zinc blende BN, Cu-for-B substitution, 1 × 10²⁰ cm⁻³ defects in the -1 charge state, 1 unpaired electron each, excluding scattering by free carriers
functional: r²SCAN + T-matrix and Boltzmann transport
remark: this method missed its lab check on dopants that give free carriers; the defect's scattering is probably a little low; leaves out scattering by the defect's spin or reorientation; rough, as its electronic state depends on the k-points; the force constants are rough
lattice thermal conductivity at 300 K (free paths limited by boundaries to 20 nm): 52.0 W/(m K)
lattice thermal conductivity at 300 K (free paths limited by boundaries to 100 nm): 113 W/(m K)
lattice thermal conductivity at 300 K (free paths limited by boundaries to 1000 nm): 171 W/(m K)

β-ZrF4(100) with one added ZrF4 unit, ligand transfer F* + SnCl4 → Cl* + SnFCl3, which hands Cl to the added Zr atom (originally bonded to 6 F), 1.54 nm² cell
functional: ωB97M-V//r²SCAN+rVV10
remark: not checked against measurements
adsorption energy before reaction (negative if bound): -0.83 eV
reaction energy (from the separated reactants to the separated products): 0.65 eV
reaction energy (from the separated reactants to the adsorbed products, before desorption): -0.56 eV
desorption energy of the gaseous product: 1.21 eV

(2×2)-O/Ru(0001), 0.25 ML in hcp hollow sites, band of the bend of CH bonded to two C and Ru (mixed with the C-C stretch of CH bonded to two C and Ru; the 4th highest in wavenumber of 7 such; 6 modes per cell) at the reacting site after the step RuCp2 → Ru(C5H5)* + C5H5*, simulation cell of 1.0 nm²
functional: DFT-PBEsol
remark: not checked against measurements; the product may have lower forms
infrared intensity (per cell, field normal to the surface): 2.8 km/mol

surface-hydroxylated m-ZrO$_{2}$($\bar{1}$11) (4.5 OH_br/nm²), F atom (bonded to C; one of 6 alike) of intact adsorbed hexafluoroacetylacetone (enol), surface concentration Γ = 0.75 nm⁻²
functional: PBEsol ΔSCF on r²SCAN+rVV10 geometries
remark: not checked against measurements; at best metastable, as a reacted form is lower; a bond of the surface opens
core-level F 1s binding-energy shift (relative to F bonded to C in gaseous Hhfac, a mean over 6 such atoms): -1.69 eV

gas-phase ligand exchange Nb(N(CH$_{3}$)$_{2}$)5 + BH$_{3}$ → NbH(N(CH$_{3}$)$_{2}$)4 + BH$_{2}$N(CH$_{3}$)$_{2}$
functional: transition-state theory with Eckart tunneling on PBE0-D3(BJ)//ωB97X-D3(BJ)
remark: not checked against measurements; in ωB97M-V at 300 °C it's limited by collisions, so only an upper bound; overstated, as the saddle lies below the reactants
log10 of the rate constant in cm³ molecule⁻¹ s⁻¹ (100 °C, high-pressure limit): -9.2
log10 of the rate constant in cm³ molecule⁻¹ s⁻¹ (200 °C, high-pressure limit): -9.2
log10 of the rate constant in cm³ molecule⁻¹ s⁻¹ (300 °C, high-pressure limit): -9.1
log10 of the rate constant in cm³ molecule⁻¹ s⁻¹ (400 °C, high-pressure limit): -9.1

Re segregated at the Σ3 (111)[1$\bar{1}$0] symmetric tilt grain boundary in fcc Cu, Γ = 1/0.66 atoms/nm²
functional: DFT-r2SCAN
remark: not checked against measurements
free-surface segregation energy from a substitutional site in bulk Cu (negative if bound) (solute at its most stable site on either fracture surface): 0.09 eV

Ga-Zn-O in the amorphous phase (Ga:Zn at. ratio 5:1), O atom (neighbours Ga at 1.78 Å (which has 4 O), Ga at 1.79 Å (5 O); 2.93 Å from the defect) at an O vacancy (charge 0; the missing O was bonded to 3 Ga; nearest metals Ga at 1.4 Å, Ga at 1.5 Å, Ga at 2.1 Å, Ga at 3.2 Å and Ga at 3.3 Å)
functional: LAK with a full core hole on r²SCAN geometries
remark: such values missed their lab check; a learned potential made the glass
shift of the onset of the O K-edge absorption (relative to the same atom without the defect): -1.48 eV
shift of the centroid of the O K-edge absorption (relative to the same atom without the defect): -0.19 eV

reaction of H$_{3}$O⁺(aq) with the SiCN model cluster SiF$_{3}$-N(CH$_{3}$)$_{2}$ that hydrolyzes the Si–N bond, 3 extra explicit H2O, [etchant] = 1 M, associative pathway
functional: r²SCAN-D4/SMD//B3LYP-D4
remark: this method missed its lab check
Gibbs energy of the reactant complex relative to the separated reactants (25 °C): 31.6 kJ/mol
Gibbs energy of the first transition state relative to the separated reactants (Si-O forms and H transfer, 25 °C): 42.6 kJ/mol
Gibbs energy of the intermediate relative to the separated reactants (adduct, 25 °C): -39.7 kJ/mol
Gibbs energy of the second transition state relative to the separated reactants (Si-N breaks and H transfer, 25 °C): 7.1 kJ/mol
Gibbs energy of the product complex relative to the separated reactants (25 °C): -88.8 kJ/mol

Ge(100)-(2×1) slab with one OH at the same end of every dimer in a row and one H at the opposite end, Cl atom (in Cl3Hf; bonded to Hf; one of 3 alike) of reacted HfCl4 (split into Cl3HHfO (with OH from the slab, on O) and Cl (on Ge)), surface concentration Γ = 0.78 nm⁻²
functional: HSE06 ΔSCF on r²SCAN+rVV10 geometries
remark: its lab check passed, but had no case like this; other products may be lower
core-level Cl 2p3/2 binding energy (from the vacuum level of the adsorbate-free surface, calibrated to one measured line): 203.69 eV

Ta(CH$_{3}$)$_{3}$Cl$_{2}$(ads) → Ta(CH$_{2}$)(CH$_{3}$)$_{2}$Cl$_{2}$(ads) + H(ads) on Al-terminated Al$_{3}$Ta(110), CH$_{3}$CH(CH$_{2}$)CH$_{3}$-precovered at 3.6 nm⁻², A = 1.4 nm²
functional: RPBE//rev-vdW-DF2
remark: the layer rearranges into a higher form than its reference, and a lower one may exist; it binds differently on the clean surface
energy of the transition state less that on the clean surface, both relative to the gas: 2.30 eV

short-circuited TiN(111)/Hf$_{0.5}$Zr$_{0.5}$O$_{2}$(001)/TiN(111) capacitor with a polar Pca2_1 film and N-terminated electrodes, 8 cation planes thick, ordered alloy, rock-salt TiN strained to fit the film, abrupt single-domain model, polarization counted from cubic fluorite, with 1/2 O added and 1/2 H added for each outermost cation at its top interface, polarized toward the top interface
functional: r²SCAN+rVV10
remark: not checked against measurements; an electrode reconstructed; an electrode reconstructed in the reference capacitor
shift of the top interface's electron barrier from the stoichiometric interface's: -1.89 eV

Mo$_{3}$Si in Pm$\bar{3}$n, Pd interstitial migration
functional: PBEsol on r²SCAN geometries
remark: not checked against measurements
migration barrier (in all three dimensions): 1.37 eV
solution energy at the highest saddle (against bulk Pd): 7.26 eV